Computed values

Compound  Case  Theory  Remark  Result
electron-impact cracking of Rh(SiH3)(CO)2 gas to Rh(SiH3)(CO)⁺ + CO + 2e⁻  -  r²SCAN-D4//ωB97X-D3(BJ)  not checked against measurements  thermochemical threshold energy at 0 K 9.63 eV
gaseous HfCl4(OH2)  name: aquatetrachlorohafnium  ωB97M-V//ωB97X-D3(BJ)  -  change in the cation's energy on relaxing from the neutral's geometry -1.09 eV; change in the anion's energy on relaxing from the neutral's geometry -0.59 eV